Simulation summary

crystal  space group  system  method  remark  energy of substitution [eV]
rhodium  -  substitutional scandium, 1 in every 27 substituted  PET-MAD-S 1.6 (machine-learned potential)  -  -2.53
Nb6WRh  Pm-3  Mn substituting for W, 1 in 4  r²SCAN+rVV10  -  0.15
CaLaPd5P2  P4/mmm  strontium replacing calcium, 1 in every 4 substituted  r²SCAN+SOC  doubtful: it includes the strain energy of another functional's geometry  0.64
pyrite-type PbO2  Pa-3  Ir substituting for Pb, 1 in 8  MACE-MPA-0 (machine-learned potential)  -  -0.25
Hf2CSn  R-3m  V substituting for Hf, 1 in 14  MS1  doubtful: it includes the strain energy of another functional's geometry  1.23
YAlGeO5  Pbam  silicon replacing germanium, 1 in every 4 substituted  r²SCAN+D3(BJ)-ATM  -  -3.11
hexagonal lutetium trihydride  -  zirconium replacing lutetium, 1 in every 6 substituted  PET-MAD-S 1.6 (machine-learned potential)  -  0.83
InGa3P3As  R3m  selenium replacing arsenic, 1 in every 4 substituted  mBEEF  doubtful: it includes the strain energy of another functional's geometry  0.39
Sn7Si9  Pmm2  Bi substituting for Sn (site 6 of 7), 1 in 14  r²SCAN  -  0.98
Y2AgAl8  Cmmm  zinc replacing aluminum (site 2 of 3), 1 in every 24 substituted  GGA-PBEsol  -  0.00
In8P4As3Sb  Cm  cadmium replacing indium (site 7 of 8), 1 in every 16 substituted  PET-OMat-S+D3(BJ) (machine-learned potential)  -  0.54
YScInAl  P4mm  gallium replacing indium, 1 in every 8 substituted  r²SCAN  -  -0.08
Ti3AlC2  P63/mmc  Sb substituting for Al, 1 in 8  PET-MAD-S 1.6 (machine-learned potential)  -  -0.56
Hf4ZnN3  P63/mmc  magnesium replacing zinc, 1 in every 6 substituted  GGA-PBEsol  -  0.60
Ca2Cu3Ga2  C2/m  lithium replacing gallium, 1 in every 8 substituted  PET-OMAD-S (machine-learned potential)  -  0.93
LaZnSi  P63/mmc  In substituting for Si, 1 in 12  HSE  doubtful: it includes the strain energy of another functional's geometry  0.95
inverse Heusler Fe2CoAl  -  gallium replacing aluminum, 1 in every 8 substituted  SevenNet-l3i5 (machine-learned potential)  -  0.64
Y3ScIn4N8  Cm  cadmium replacing indium (site 3 of 4), 1 in every 8 substituted  r²SCAN  -  1.59
wolframite-type scandium niobate  P2/c  erbium replacing scandium, 1 in every 4 substituted  r²SCAN  -  -0.66
TiMoSSe3  P-6m2  antimony replacing titanium, 1 in every 6 substituted  SG4  doubtful: it includes the strain energy of another functional's geometry  3.89
AlB2-type scandium diboride  -  oxygen replacing boron, 1 in every 16 substituted  DFT-LDA  -  -1.21
B-vanadium pentoxide  -  lead replacing vanadium, 1 in every 8 substituted  HSE  doubtful: it includes the strain energy of another functional's geometry  8.30
TiCoNi2Al4  P4/mmm  Mg substituting for Ti, 1 in 4  r²SCAN+SOC  -  1.16
Rh2Al5  P63/mmc  Mg substituting for Al (next to 8 Al and 4 Rh), 1 in 20  OFR2  doubtful: it includes the strain energy of another functional's geometry  0.50
Rh2PtNi  P4/mmm  copper replacing nickel, 1 in every 8 substituted  SevenNet-l3i5 (machine-learned potential)  -  0.08
PdBiS  P213  chlorine replacing sulfur, 1 in every 8 substituted  HSE  -  -0.13
manganese monoboride  I41/amd  titanium replacing manganese, 1 in every 16 substituted  PET-OMat-S (machine-learned potential)  -  -0.58
Hf5Si3  P-31m  strontium replacing hafnium (15-fold site), 1 in every 30 substituted  r²SCAN+SOC  doubtful: it includes the strain energy of another functional's geometry  2.58
PtPd2Ge4  R-3m  gold replacing platinum, 1 in every 4 substituted  BEEF-vdW  doubtful: it includes the strain energy of another functional's geometry  0.98
Cd2Zn2S3Se  Amm2  P substituting for S (site 2 of 2), 1 in 12  r²SCAN  -  2.53
AgCu19  P-1  nickel replacing copper (site 9 of 10), 1 in every 38 substituted  GGA-PBEsol  -  -0.01
4Hb-tantalum disulfide  P63/mmc  magnesium replacing tantalum (site 1 of 2), 1 in every 12 substituted  r²SCAN+D3(BJ)  -  0.59